Computed values

Q: What does r2SCAN with HSE06's shift give for amorphous Si₀.₅₁B₀.₂₉Ba₀.₂O₁.₁₈₃N₀.₃₁₅ (remark: a learned potential made the glass)?
A: The calculated optical gap E_opt from Tauc extrapolation is 5.159 eV and the refractive index (633 nm) is 1.650.

Task: estimate the r2SCAN+rVV10 result for amorphous Sb36Ge14Te50 (remark: a learned potential made the glass; this method failed its lab check; its conductivities tend to be low).
Answer: Allen–Feldman (AF) thermal conductivity at T = 300 K 0.154 W/(m K) and 300 K thermal diffusivity 0.129 mm²/s